- PtRh2S4 (Fd-3m): r2SCAN CIE 1976 lightness 74, colour parameter a* 2, CIELAB b* -1, CIELAB chroma C* 2
- Ni8RhTe8 (Fm-3m): r2SCAN CIE 1976 lightness 80, colour parameter a* -4, CIELAB b* 13, CIELAB chroma C* 13
- GaIn2Sc (P4/mmm): r2SCAN CIE 1976 lightness 87, colour parameter a* 0.00, CIELAB b* 6, CIELAB chroma C* 6
- BaGe2MgPd (I-4m2): r2SCAN CIE 1976 lightness 72, colour parameter a* 1, CIELAB b* -3, CIELAB chroma C* 3
- SSn3Te2 (Immm): r²SCAN+rVV10 CIE 1976 lightness 87, colour parameter a* -1, CIELAB b* 1, CIELAB chroma C* 2
- B4MgW (P6/mmm): r2SCAN CIE 1976 lightness 74, colour parameter a* 9, CIELAB b* 6, CIELAB chroma C* 10
- Au4BaSr (P6/mmm): r2SCAN CIE 1976 lightness 74, colour parameter a* -6, CIELAB b* 10, CIELAB chroma C* 12
- Bi2CaPd5 (Immm): r2SCAN CIE 1976 lightness 79, colour parameter a* 1, CIELAB b* 4, CIELAB chroma C* 4
- Sc3Si3Zr2 (P6_3/mcm): r2SCAN CIE 1976 lightness 75, colour parameter a* -4, CIELAB b* 5, CIELAB chroma C* 6
- CaPd2GaGe (P4/nmm): r2SCAN CIE 1976 lightness 86, colour parameter a* -3, CIELAB b* 13, CIELAB chroma C* 13
- Ga3Sb4Zn (I-42m): r²SCAN+rVV10 CIE 1976 lightness 66, colour parameter a* 0.00, CIELAB b* -2, CIELAB chroma C* 2
- Co3CuN (Pm-3m): r2SCAN CIE 1976 lightness 78, colour parameter a* -3, CIELAB b* 6, CIELAB chroma C* 7
- Y5Au4Al (P4/mmm): r2SCAN CIE 1976 lightness 75, colour parameter a* 2, CIELAB b* 7, CIELAB chroma C* 8
- AlCu3Ge4Y2 (P-4m2): r2SCAN CIE 1976 lightness 78, colour parameter a* 0.00, CIELAB b* 2, CIELAB chroma C* 2
- CdCoHo4 (F-43m): r2SCAN CIE 1976 lightness 78, colour parameter a* 0.00, CIELAB b* -6, CIELAB chroma C* 6
- IrNi3Sc2Si4 (P-4m2): r2SCAN CIE 1976 lightness 74, colour parameter a* 1, CIELAB b* -1, CIELAB chroma C* 2
- Ag8Al2Zn (C2/m): r2SCAN CIE 1976 lightness 87, colour parameter a* 4, CIELAB b* 5, CIELAB chroma C* 7
- Au4Zr3 (I4/mmm): r2SCAN CIE 1976 lightness 78, colour parameter a* -1, CIELAB b* 0.00, CIELAB chroma C* 1
- Ag3Au4Mg2 (C2/m): r2SCAN CIE 1976 lightness 91, colour parameter a* 2, CIELAB b* 10, CIELAB chroma C* 10
- Fe3MnZr2 (R-3m): r2SCAN CIE 1976 lightness 81, colour parameter a* -2, CIELAB b* 4, CIELAB chroma C* 4
- CrNiPd2 (P4/mmm): r2SCAN CIE 1976 lightness 80, colour parameter a* 1, CIELAB b* 2, CIELAB chroma C* 3
- Al14Co3Y2 (P6_3/mmc): r2SCAN CIE 1976 lightness 80, colour parameter a* 1, CIELAB b* 0.00, CIELAB chroma C* 1
- Ba2MgPt3Ge4 (P-4m2): r2SCAN CIE 1976 lightness 76, colour parameter a* 0.00, CIELAB b* 13, CIELAB chroma C* 13
- HfPd9Sb2 (P4/mmm): r2SCAN CIE 1976 lightness 82, colour parameter a* -2, CIELAB b* 4, CIELAB chroma C* 4